Relaxed structures from a DFT study of Ag on Si's site at the Lomer edge dislocation in Si (Fd-3m)

They can include metastable forms and reference structures, such as a clean host or a free molecule. Learned potentials proposed many of the starting structures, and made any amorphous part.

The defect in the dipole's cell (AgSi559, net moment 1 μB), relaxed in r2SCAN:
560
Lattice="19.118 -19.3038 -1.9265 19.1181 19.3038 1.9234 0 0 15.3992" pbc="T T T"
Si 19.198 -17.247 -0.002
Si 21.215 -15.864 -0.002
Si 17.388 -15.841 -0.002
Si 15.896 -11.675 -0.001
Si 19.629 -11.734 -0.002
Si 23.469 -11.727 -0.002
Si 12.123 -11.563 -0.003
Si 25.448 -10.362 -0.002
Si 14.047 -10.296 -0.002
Si 17.786 -10.311 -0.002
Si 21.552 -10.338 -0.002
Si 8.273 -6.476 -0.001
Si 12.113 -6.477 -0.001
Si 15.829 -6.305 -0.001
Si 19.543 -6.17 -0.002
Si 23.41 -6.147 -0.002
Si 27.366 -6.028 -0.002
Si 31.288 -6.045 -0.002
Si 10.194 -5.241 -0.001
Si 6.491 -5.026 -0.001
Si 13.897 -5.025 -0.001
Si 17.581 -4.807 -0.002
Si 21.412 -4.776 -0.002
Si 25.306 -4.723 -0.002
Si 33.345 -4.741 -0.002
Si 29.34 -4.58 -0.002
Si 9.002 -1.246 -0.001
Si 11.383 -1.247 0
Si 5.411 -0.766 0
Si 14.971 -0.763 -0.001
Si 1.544 -0.709 0
Si 18.842 -0.689 -0.001
Si 26.807 -0.714 -0.003
Si 35.912 -0.667 -0.003
Si 31.973 -0.552 -0.003
Si 22.71 -0.523 -0.002
Si 18.851 -18.591 1.924
Si 17.579 -14.483 1.923
Si 21.394 -14.492 1.923
Si 19.531 -13.103 1.923
Si 23.394 -13.131 1.922
Si 15.828 -12.987 1.924
Si 10.189 -9.022 1.922
Si 14.05 -9.01 1.923
Si 17.789 -8.972 1.922
Si 21.556 -8.944 1.921
Si 25.452 -8.925 1.922
Si 29.315 -8.925 1.923
Si 8.261 -7.752 1.924
Si 12.122 -7.754 1.923
Si 15.894 -7.62 1.923
Si 23.474 -7.556 1.92
Si 19.635 -7.545 1.919
Si 27.381 -7.478 1.922
Si 10.194 -3.995 1.924
Si 6.584 -3.725 1.925
Si 13.805 -3.724 1.925
Si 17.394 -3.448 1.921
Si 21.247 -3.371 1.898
Si 25.21 -3.318 1.919
Si 33.478 -3.344 1.924
Si 8.506 -2.48 1.924
Si 11.883 -2.48 1.925
Si 4.988 -2.1 1.925
Si 15.399 -2.096 1.924
Si 19.201 -2.032 1.919
Si 27.173 -1.952 1.937
Si 35.578 -2.021 1.923
Si 23.117 -1.94 1.901
Si 31.586 -1.903 1.926
Si 7.935 1.896 1.924
Si 12.438 1.895 1.925
Si 3.937 2.023 1.925
Si 16.429 2.027 1.926
Si 20.268 2.083 1.937
Si 34.519 2.1 1.921
Si 27.615 2.425 1.893
Si 31.003 2.484 1.924
Si 10.186 3.112 1.924
Si 6.041 3.345 1.924
Si 14.328 3.346 1.925
Si 18.259 3.453 1.929
Si 25.659 3.631 1.881
Si 32.925 3.727 1.926
Si 29.285 3.969 1.915
Si 8.255 7.487 1.924
Si 12.127 7.485 1.925
Si 16.031 7.572 1.925
Si 19.868 7.572 1.925
Si 23.609 7.617 1.921
Si 27.371 7.73 1.918
Si 10.193 8.929 1.925
Si 14.055 8.935 1.925
Si 17.947 8.963 1.925
Si 21.721 8.982 1.924
Si 25.454 9.003 1.922
Si 29.304 8.998 1.921
Si 23.682 12.991 1.923
Si 16.116 13.137 1.924
Si 19.979 13.107 1.924
Si 18.117 14.497 1.924
Si 21.931 14.486 1.924
Si 29.368 -3.155 1.955
Si 23.952 2.098 1.958
Si 22.058 3.512 1.953
Si 19.199 -17.247 3.848
Si 21.215 -15.863 3.848
Si 17.39 -15.839 3.848
Si 15.897 -11.674 3.849
Si 19.629 -11.733 3.847
Si 23.469 -11.727 3.847
Si 12.122 -11.565 3.845
Si 25.448 -10.362 3.847
Si 14.046 -10.296 3.846
Si 17.786 -10.31 3.847
Si 21.552 -10.337 3.846
Si 8.274 -6.478 3.849
Si 15.829 -6.306 3.847
Si 19.546 -6.164 3.834
Si 23.404 -6.151 3.843
Si 27.361 -6.033 3.848
Si 10.194 -5.242 3.849
Si 6.492 -5.027 3.849
Si 13.896 -5.028 3.849
Si 17.58 -4.806 3.845
Si 21.417 -4.766 3.83
Si 25.298 -4.729 3.841
Si 33.344 -4.741 3.849
Si 9.001 -1.246 3.849
Si 11.382 -1.247 3.85
Si 5.41 -0.766 3.85
Si 14.97 -0.765 3.849
Si 1.541 -0.709 3.85
Si 35.907 -0.666 3.847
Si 26.685 -0.56 3.823
Si 31.968 -0.545 3.847
Si 7.544 0.545 3.849
Si 12.835 0.545 3.849
Si 3.604 0.669 3.85
Si 16.775 0.672 3.849
Si 20.65 0.722 3.847
Si 24.529 0.768 3.843
Si 34.099 0.768 3.847
Si 28.126 1.239 3.844
Si 30.508 1.243 3.845
Si 10.188 4.574 3.849
Si 6.167 4.744 3.849
Si 25.59 4.972 3.816
Si 33.019 5.028 3.849
Si 29.304 5.222 3.837
Si 8.228 6.039 3.849
Si 23.681 6.295 3.84
Si 27.371 6.439 3.832
Si 31.224 6.463 3.843
Si 21.724 10.317 3.848
Si 25.456 10.288 3.847
Si 19.88 11.74 3.849
Si 23.614 11.678 3.848
Si 22.121 15.842 3.849
Si 18.299 15.867 3.849
Si 20.313 17.251 3.848
Si 12.111 -6.48 3.85
Si 31.294 -6.055 3.86
Si 29.345 -4.603 3.864
Si 18.843 -0.7 3.85
Si 22.719 -0.657 3.859
Si 14.208 4.743 3.851
Si 18.094 4.818 3.855
Si 21.891 4.85 3.874
Si 12.149 6.038 3.85
Si 16.097 6.173 3.852
Si 19.948 6.22 3.861
Si 14.061 10.367 3.85
Si 17.954 10.351 3.851
Si 16.038 11.736 3.85
Si 12.139 11.816 3.851
Si 18.85 -18.591 5.773
Si 17.581 -14.481 5.773
Si 21.394 -14.491 5.773
Si 19.532 -13.1 5.773
Si 23.394 -13.13 5.772
Si 15.829 -12.986 5.774
Si 10.183 -9.034 5.774
Si 14.048 -9.013 5.772
Si 17.791 -8.968 5.767
Si 21.553 -8.944 5.77
Si 25.449 -8.927 5.772
Si 29.313 -8.926 5.774
Si 8.262 -7.754 5.774
Si 12.116 -7.761 5.773
Si 15.892 -7.621 5.772
Si 23.471 -7.557 5.77
Si 19.637 -7.54 5.764
Si 27.377 -7.48 5.772
Si 10.192 -3.995 5.774
Si 6.583 -3.724 5.774
Si 13.802 -3.725 5.774
Si 17.387 -3.455 5.772
Si 21.216 -3.426 5.773
Si 25.17 -3.339 5.77
Si 33.467 -3.341 5.773
Si 29.322 -3.117 5.77
Si 8.504 -2.479 5.774
Si 11.881 -2.48 5.774
Si 4.987 -2.1 5.775
Si 15.396 -2.099 5.773
Si 19.196 -2.047 5.773
Si 23.061 -2.018 5.776
Si 35.572 -2.019 5.772
Si 27.064 -1.893 5.765
Si 31.572 -1.895 5.772
Si 7.936 1.896 5.774
Si 12.442 1.895 5.774
Si 3.937 2.023 5.775
Si 16.443 2.024 5.775
Si 20.3 2.058 5.775
Si 24.099 2.097 5.777
Si 34.522 2.102 5.772
Si 27.623 2.47 5.769
Si 31.003 2.477 5.771
Si 10.188 3.112 5.774
Si 6.042 3.345 5.774
Si 14.336 3.344 5.775
Si 18.282 3.44 5.774
Si 22.11 3.463 5.774
Si 25.7 3.712 5.768
Si 32.925 3.724 5.772
Si 29.309 3.988 5.77
Si 8.255 7.487 5.774
Si 12.127 7.485 5.775
Si 16.032 7.573 5.777
Si 19.865 7.577 5.783
Si 23.615 7.612 5.768
Si 27.367 7.722 5.761
Si 10.193 8.929 5.775
Si 14.055 8.935 5.776
Si 17.945 8.967 5.779
Si 21.725 8.978 5.771
Si 25.456 9.002 5.771
Si 29.301 8.993 5.766
Si 23.683 12.99 5.773
Si 16.115 13.138 5.775
Si 19.98 13.107 5.775
Si 18.117 14.497 5.775
Si 21.931 14.486 5.774
Si 19.199 -17.247 7.698
Si 21.215 -15.863 7.698
Si 17.39 -15.838 7.698
Si 15.901 -11.668 7.697
Si 19.629 -11.732 7.698
Si 23.467 -11.726 7.697
Si 12.123 -11.564 7.702
Si 25.447 -10.362 7.697
Si 14.047 -10.295 7.7
Si 17.791 -10.301 7.697
Si 21.551 -10.335 7.697
Si 8.272 -6.478 7.699
Si 12.109 -6.481 7.697
Si 15.825 -6.309 7.698
Si 19.532 -6.185 7.698
Si 23.399 -6.159 7.697
Si 27.355 -6.032 7.697
Si 31.28 -6.038 7.698
Si 10.192 -5.242 7.699
Si 6.491 -5.027 7.699
Si 13.893 -5.029 7.698
Si 17.576 -4.812 7.698
Si 21.397 -4.8 7.698
Si 25.293 -4.735 7.697
Si 33.339 -4.738 7.698
Si 29.319 -4.572 7.697
Si 9.001 -1.246 7.699
Si 11.383 -1.247 7.699
Si 5.41 -0.766 7.699
Si 14.972 -0.765 7.698
Si 1.541 -0.709 7.699
Si 18.845 -0.705 7.698
Si 22.724 -0.662 7.698
Si 35.906 -0.665 7.697
Si 26.672 -0.549 7.697
Si 31.964 -0.544 7.697
Si 7.544 0.544 7.699
Si 12.837 0.544 7.699
Si 3.604 0.669 7.699
Si 16.779 0.669 7.698
Si 20.655 0.713 7.698
Si 24.535 0.762 7.698
Si 34.098 0.768 7.697
Si 28.124 1.243 7.697
Si 30.507 1.245 7.698
Si 10.189 4.574 7.699
Si 6.167 4.744 7.699
Si 14.212 4.741 7.699
Si 18.106 4.809 7.698
Si 21.921 4.818 7.698
Si 25.605 5.014 7.697
Si 33.02 5.026 7.698
Si 29.312 5.232 7.697
Si 8.228 6.039 7.699
Si 12.151 6.036 7.699
Si 16.105 6.167 7.698
Si 19.968 6.199 7.698
Si 23.68 6.304 7.698
Si 27.388 6.462 7.698
Si 31.231 6.469 7.697
Si 21.728 10.313 7.698
Si 25.457 10.285 7.698
Si 14.062 10.364 7.704
Si 17.95 10.357 7.7
Si 16.035 11.74 7.7
Si 19.883 11.738 7.699
Si 23.615 11.676 7.698
Si 12.14 11.81 7.706
Si 22.119 15.843 7.698
Si 18.294 15.868 7.699
Si 20.31 17.251 7.698
Si 18.851 -18.591 9.623
Si 17.579 -14.482 9.623
Si 21.394 -14.492 9.623
Si 19.531 -13.101 9.623
Si 23.394 -13.13 9.622
Si 15.83 -12.984 9.621
Si 10.19 -9.022 9.626
Si 14.05 -9.009 9.625
Si 17.791 -8.968 9.629
Si 21.554 -8.944 9.624
Si 25.45 -8.927 9.623
Si 29.314 -8.926 9.621
Si 8.261 -7.752 9.624
Si 12.122 -7.754 9.624
Si 15.894 -7.619 9.625
Si 23.471 -7.557 9.625
Si 19.637 -7.541 9.631
Si 27.378 -7.48 9.622
Si 10.192 -3.995 9.623
Si 6.583 -3.724 9.624
Si 13.802 -3.726 9.622
Si 17.387 -3.455 9.623
Si 21.217 -3.426 9.622
Si 25.17 -3.339 9.624
Si 33.467 -3.341 9.622
Si 29.323 -3.117 9.624
Si 8.504 -2.48 9.623
Si 11.881 -2.481 9.624
Si 4.987 -2.1 9.624
Si 15.396 -2.099 9.623
Si 19.196 -2.047 9.624
Si 23.061 -2.018 9.619
Si 35.572 -2.019 9.622
Si 27.064 -1.893 9.629
Si 31.572 -1.894 9.623
Si 7.936 1.896 9.624
Si 12.443 1.895 9.623
Si 3.937 2.023 9.624
Si 16.443 2.024 9.622
Si 20.301 2.059 9.62
Si 24.099 2.097 9.619
Si 34.523 2.102 9.621
Si 27.623 2.47 9.625
Si 31.002 2.477 9.625
Si 10.188 3.112 9.624
Si 6.042 3.345 9.624
Si 14.336 3.344 9.623
Si 18.283 3.44 9.623
Si 22.111 3.463 9.623
Si 25.7 3.712 9.628
Si 32.924 3.724 9.622
Si 29.309 3.988 9.624
Si 8.254 7.487 9.624
Si 12.127 7.484 9.623
Si 16.034 7.569 9.622
Si 19.866 7.576 9.614
Si 23.616 7.612 9.627
Si 27.368 7.722 9.634
Si 10.192 8.928 9.624
Si 14.059 8.928 9.623
Si 17.946 8.965 9.619
Si 21.726 8.977 9.625
Si 25.456 9.002 9.624
Si 29.302 8.994 9.629
Si 23.682 12.99 9.622
Si 16.112 13.14 9.625
Si 19.978 13.107 9.623
Si 18.115 14.497 9.623
Si 21.93 14.486 9.623
Si 19.198 -17.247 11.548
Si 21.215 -15.863 11.547
Si 17.388 -15.84 11.548
Si 15.897 -11.674 11.549
Si 19.629 -11.733 11.548
Si 23.469 -11.727 11.548
Si 25.448 -10.362 11.548
Si 14.047 -10.295 11.549
Si 17.786 -10.31 11.55
Si 21.552 -10.337 11.549
Si 8.274 -6.476 11.549
Si 12.114 -6.476 11.549
Si 31.294 -6.056 11.535
Si 27.361 -6.033 11.547
Si 10.194 -5.241 11.549
Si 6.492 -5.026 11.549
Si 13.897 -5.025 11.549
Si 33.345 -4.743 11.545
Si 29.346 -4.603 11.531
Si 9.001 -1.246 11.548
Si 11.382 -1.247 11.549
Si 5.41 -0.766 11.549
Si 14.97 -0.765 11.547
Si 1.542 -0.709 11.549
Si 18.843 -0.7 11.546
Si 22.719 -0.656 11.536
Si 35.907 -0.666 11.546
Si 31.968 -0.545 11.547
Si 7.544 0.544 11.549
Si 12.836 0.545 11.548
Si 3.604 0.669 11.549
Si 16.775 0.672 11.548
Si 20.65 0.722 11.548
Si 34.1 0.768 11.546
Si 10.188 4.574 11.549
Si 6.166 4.744 11.549
Si 14.208 4.742 11.547
Si 18.095 4.817 11.543
Si 21.891 4.849 11.522
Si 33.021 5.03 11.544
Si 8.227 6.039 11.549
Si 12.148 6.037 11.548
Si 16.098 6.171 11.547
Si 19.948 6.219 11.536
Si 21.724 10.317 11.547
Si 25.456 10.288 11.549
Si 14.063 10.363 11.543
Si 17.954 10.35 11.547
Si 16.038 11.735 11.547
Si 19.88 11.74 11.547
Si 23.614 11.677 11.547
Si 12.141 11.809 11.541
Si 22.119 15.842 11.548
Si 18.294 15.868 11.548
Si 20.31 17.251 11.548
Si 12.123 -11.562 11.55
Si 15.83 -6.305 11.55
Si 19.547 -6.164 11.561
Si 23.405 -6.151 11.551
Si 17.581 -4.806 11.551
Si 21.417 -4.766 11.564
Si 25.298 -4.729 11.553
Si 26.686 -0.56 11.572
Si 24.529 0.769 11.553
Si 28.126 1.239 11.55
Si 30.508 1.243 11.551
Si 25.591 4.972 11.579
Si 29.305 5.223 11.556
Si 23.682 6.295 11.555
Si 27.372 6.439 11.563
Si 31.225 6.463 11.551
Si 29.369 -3.155 13.44
Si 23.954 2.098 13.438
Si 22.06 3.511 13.443
Si 18.853 -18.592 13.473
Si 17.579 -14.483 13.473
Si 21.394 -14.492 13.472
Si 19.531 -13.103 13.473
Si 23.394 -13.131 13.472
Si 15.826 -12.989 13.473
Si 10.19 -9.021 13.474
Si 14.05 -9.01 13.473
Si 17.789 -8.971 13.474
Si 21.556 -8.944 13.474
Si 25.452 -8.926 13.473
Si 29.315 -8.925 13.472
Si 8.261 -7.752 13.474
Si 12.122 -7.753 13.473
Si 15.894 -7.62 13.474
Si 23.474 -7.556 13.475
Si 19.635 -7.545 13.476
Si 27.381 -7.478 13.473
Si 10.194 -3.995 13.474
Si 6.584 -3.724 13.474
Si 13.806 -3.722 13.474
Si 17.395 -3.448 13.475
Si 21.248 -3.371 13.497
Si 25.21 -3.318 13.475
Si 33.478 -3.345 13.471
Si 8.506 -2.48 13.473
Si 11.883 -2.479 13.474
Si 4.988 -2.1 13.474
Si 15.4 -2.095 13.473
Si 19.202 -2.032 13.477
Si 27.173 -1.952 13.458
Si 35.578 -2.021 13.471
Si 23.117 -1.94 13.494
Si 31.587 -1.903 13.468
Si 7.935 1.896 13.474
Si 12.438 1.895 13.473
Si 3.937 2.023 13.474
Si 16.429 2.027 13.471
Si 20.268 2.083 13.459
Si 34.519 2.1 13.472
Si 27.616 2.426 13.501
Si 31.004 2.485 13.471
Si 10.186 3.112 13.474
Si 6.041 3.345 13.473
Si 14.328 3.346 13.473
Si 18.259 3.452 13.469
Si 25.66 3.631 13.514
Si 32.926 3.729 13.467
Si 29.286 3.969 13.479
Si 8.255 7.487 13.474
Si 12.127 7.485 13.473
Si 16.031 7.572 13.472
Si 19.868 7.572 13.471
Si 23.609 7.617 13.474
Si 27.371 7.73 13.477
Si 10.193 8.929 13.473
Si 14.055 8.934 13.472
Si 17.947 8.963 13.473
Si 21.721 8.982 13.472
Si 25.454 9.003 13.473
Si 29.304 8.998 13.474
Si 23.682 12.991 13.472
Si 16.116 13.136 13.472
Si 19.979 13.107 13.473
Si 18.117 14.497 13.473
Si 21.931 14.486 13.473
Si 7.545 0.544 15.399
Si 12.835 0.546 15.398
Si 3.605 0.669 15.399
Si 16.772 0.68 15.399
Ag 24.786 0.742 15.398
Si 20.63 0.77 15.398
Si 34.102 0.762 15.396
Si 28.156 1.156 15.397
Si 30.535 1.25 15.397
Si 10.188 4.574 15.399
Si 6.167 4.744 15.398
Si 14.208 4.743 15.399
Si 18.095 4.817 15.398
Si 21.902 4.833 15.397
Si 25.588 4.993 15.397
Si 33.018 5.025 15.397
Si 29.305 5.225 15.397
Si 8.228 6.039 15.399
Si 12.148 6.038 15.399
Si 16.097 6.173 15.399
Si 19.957 6.208 15.398
Si 23.673 6.302 15.397
Si 27.376 6.447 15.397
Si 31.226 6.464 15.396
Si 21.724 10.317 15.397
Si 25.455 10.289 15.397
Si 14.06 10.367 15.398
Si 17.953 10.351 15.398
Si 16.038 11.736 15.398
Si 19.88 11.74 15.398
Si 23.613 11.678 15.397
Si 12.139 11.815 15.397
Si 22.121 15.842 15.398
Si 18.299 15.867 15.398
Si 20.313 17.251 15.398
